Computed values

HSE06-D3(BJ)//r2SCAN+rVV10 run on (0001) surface of β-Si3N4 covered with NH2 (6.0 nm⁻²) and NH (6.0 nm⁻²), reaction N-H* + InCp → N-In* + CpH (first ligand exchange), 1.50 nm² cell (remark: not checked against measurements) finished: adsorption energy E_ads of the reactant (negative = exothermic) = -0.53 eV, reaction energy from separated reactants to separated products = 0.80 eV, E_rxn at the preferred site among those considered (non-interacting reactants to non-interacting products) = 0.69 eV, ΔE_rxn from separated reactants to products still adsorbed on the surface = 0.31 eV, energy of desorption of the volatile reaction product = 0.49 eV